Compound & Symmetry & System & Theory & Remark & Result \\
\hline
Cu2HgGeSeS3 & Cm & Ni on Cu's site & HSE06 & - & (0/+) CTL above the VBM 0.47 eV; (0/+) CTL below the CBM 0.47 eV \\
tetragonal BaNiS$_2$ & P4/nmm & - & r2SCAN + spin-orbit coupling & - & magnetic anisotropy constant K 0.10 MJ/m³; anisotropy energy E$_{ani}$ 0.056 meV per magnetic atom \\
tetragonal Ta$_5$W$_4$Au & P4/mmm & - & r2SCAN & - & V$_{zz}$ at the Au nucleus -10.4 ×10²¹ V/m²; quadrupole asymmetry parameter for gold 0.00; size of the Au NMR quadrupolar coupling C$_Q$ 138 MHz; highest Au NQR frequency 69.0 MHz \\
monoclinic HfZr$_5$C$_5$ & C2/m & - & r2SCAN & - & lowest plasmon excitation energy 16.94 eV; bandwidth of hyperbolic dispersion 0.00 eV \\
orthorhombic ZrTi$_2$O & Cmmm & neutral Zr vacancy, in the zirconium-rich limit & r2SCAN & ends as Ti on Zr's site beside a vacancy of Ti & E$_f$ 2.76 eV \\
orthorhombic RbPtO$_2$ & Cmcm & - & r2SCAN shifted to the HSE06 gap & - & refractive index n (λ = 589 nm) 1.70 \\
cubic PbSe(110)/rhombohedral LaAlO$_3$(11$\bar{2}$0) heterointerface & - & - & r2SCAN+rVV10 with HSE06 band edges & this method missed its lab check & conduction-band edge of the film above that of the substrate -2.40 eV \\
monoclinic EuB$_2$H$_6$ & C2/m & - & r2SCAN + spin-orbit coupling & - & magnetic anisotropy constant K 0.84 MJ/m³; anisotropy energy E$_{ani}$ 0.40 meV per magnetic atom; anisotropy field 2.0 T; magnetic hardness parameter 0.97; theoretical limit of the magnetic energy product (BH)_max 225 kJ/m³ \\
BiTeBr on BiI3 & - & - & r2SCAN+rVV10 & - & interface dipole energy 0.017 eV \\
monoclinic TlCaPS$_4$ & P2$_1$/m & - & HSE06 & - & theoretical VBM–CBM gap 3.01 eV \\
trigonal Zn$_5$Te$_4$Se & P3m1 & - & r2SCAN+rVV10 & - & vibrational Helmholtz free energy at 200 K -7 meV per atom \\
VCo2Pt8 & C2/m & - & r2SCAN + spin-orbit coupling & - & anisotropy energy E$_{ani}$ 1.7 meV per magnetic atom \\
Zr$_5$Ge$_3$/InGaAs$_2$(001) interface & - & - & r2SCAN & - & γ$_{int}$ 0.17 J/m^2 \\
antarcticite (CaCl$_2$·6H$_2$O) & - & - & r2SCAN+rVV10 & - & rms displacement of Cl along c at 298 K 0.152 angstrom; Cl RMS displacement ⊥ c at 298 K 0.137 angstrom \\
AuGeS & Pmn21 & - & r2SCAN & - & V$_{zz}$ at the Au nucleus -8.66 ×10²¹ V/m²; quadrupole asymmetry parameter for gold 0.25; size of the Au NMR quadrupolar coupling C$_Q$ 115 MHz; highest Au NQR frequency 57.9 MHz \\
Ge0.75Ir0.25O2 & P42/mnm & random alloy & r2SCAN & - & mean magnitude of m$_s$(Ir) inside atomic spheres 0.35 μ_B \\
Y5Ir2Au & I4/mcm & 197Au Mössbauer spectrum & r2SCAN & - & gold quadrupole splitting Δ -0.09 mm/s; V$_{zz}$ at the Au nucleus -0.84 ×10²¹ V/m²; quadrupole asymmetry parameter for gold 0.00 \\
Ag2Ti4O9 & C2/m & O vacancy, site 4i at 0.48 0 0.14 & DD-RSH-CAM & - & (-/0) CTL below the CBM 1.20 eV \\
cubic TiMnFeSb & F$\bar{4}$3m & - & r2SCAN & - & Curie temperature 963 K; T$_{ord}$ (mean field) 1530 K; θ$_{CW}$ 1250 K; spin-wave stiffness constant D 552 meV Å²; exchange stiffness constant 16 pJ/m \\
tetragonal Ca$_2$Pt$_3$AuGe$_4$ & P$\bar{4}$m2 & - & r2SCAN & - & size of the Au NMR quadrupolar coupling C$_Q$ 89.5 MHz; highest Au NQR frequency 44.8 MHz \\
orthorhombic FeSe$_2$(010)/tetragonal Li$_2$CN$_2$(101) heterointerface & - & - & r2SCAN+rVV10 with HSE06 band edges & - & valence-band edge of the film above that of the substrate 1.30 eV; conduction-band edge of the film above that of the substrate -2.07 eV \\
Rb2MoO2F4 & Ama2 & O vacancy & DD-RSH-CAM & further charges may be stable & (0/+) CTL above the VBM 5.76 eV; (0/+) CTL below the CBM 2.31 eV \\
In4Sb3As & P-43m & Sb 3d5/2 core level & HSE06 & - & BE relative to E$_F$ 524.73 eV \\
rhombohedral Ag$_3$Pt$_3$Te$_8$ & R$\bar{3}$m & - & r2SCAN+rVV10 & - & V$_{zz}$ at the Pt nucleus -8.52 ×10²¹ V/m²; quadrupole asymmetry parameter for platinum 0.97 \\